Computed values

PBEsol+DMFT predicts that YNi2TaO6 [R3] has a largest lasting magnetic moment of any d shell in the paramagnetic regime of 1.874 μB and a largest instantaneous d-shell magnetic moment of 1.915 μB.
DFT-PBEsol gives trigonal Cr6N [P-31m] a formation energy per atom of -0.06 eV atom⁻¹.
DFT (r2SCAN) predicts that U2Zr [P6/mmm] has a calculated density of 15.30 g/cm³, a mean NN distance of 2.872 Å, a unit-cell parameter a of 4.929 Å, a c of 2.925 Å and an average of the 14 shortest interatomic distances from the Zr site of 3.161 Å.
PBEsol+D3(BJ) gives KAlSe2 [I4/mcm] a lowest ω_opt(Γ) (< 0 if imaginary) of 88.56 cm^-1.
GAM gives FeNi9Zn2 [P4/mmm] a net spin moment of 0.60 Bohr magnetons per atom.
DFT-PBEsol predicts that monoclinic GaInCo4Y4 [C2] (ferromagnetic configuration) has an atomic volume of 18.4 Å^3/atom.
DFT (r2SCAN) gives tetragonal WV3Ta4 [P4/mmm] a density of electronic states g(E) within roughly 0.2 eV on either side of the Fermi level of 1.410 states/eV per atom.
PET-OMat-S (machine-learned potential) predicts that Mo2Si3 [P-4c2] has a formation energy per atom of -0.10 eV atom⁻¹.
DFT (r2SCAN) predicts that Ta8Nb2MnMo [I4/mmm] has a density of electronic states g(E) within roughly 0.4 eV on either side of the Fermi level of 0.994 states/eV per atom.
hybrid DFT (HSE06) predicts that orthorhombic In3BP3As [Amm2] has a CBM effective mass of 0.11 m0.
r2SCAN+D3(BJ) predicts that trigonal Zr4S2Se5Te [P3m1] (remark: doubtful) has an atomic volume of 25.4 Å^3/atom.
MACE-MPA-0 (machine-learned potential) gives magnetite (Fe3O4) (+1% axial strain in the [110] direction) an E_strain of -5.348 meV/atom and a tension-positive uniaxial stress of 0.675 GPa.
hybrid DFT (HSE06) predicts that Rh6PdCu [C2/m] (+1.5% biaxial strain in the (001) plane, other dimensions held) has a density of electronic states g(E) within roughly 0.4 eV on either side of the Fermi level of 0.905 states/eV per atom.
r2SCAN+D3(BJ) predicts that monoclinic VHf2S2Se4 [Cm] (+2% biaxial strain parallel to (001), zero out-of-plane strain) has a density of electronic states g(E) within roughly 0.2 eV on either side of the Fermi level of 0.296 states/eV per atom, a spin polarisation of the electronic states near the Fermi level of 75.23 %, a max. atomic spin moment m_s of 1.372 μB, an E_strain of 6.484 meV/atom and a mean in-plane stress (negative in compression) of 2.454 GPa.
AM05 predicts that Bi2AlS4I [C2/m] (+2% biaxial strain in the (001) plane, other dimensions held) has a computed energy band gap of 1.27 eV.
DFT-PBEsol gives monoclinic NiCo2Fe3Mn6 [Cm] (under biaxial strain of +0.5% in the (001) plane) a density of electronic states g(E) within roughly 0.4 eV on either side of the Fermi level of 1.333 states/eV per atom, an E_strain of 0.890 meV/atom and a mean in-plane stress (negative in compression) of 2.759 GPa.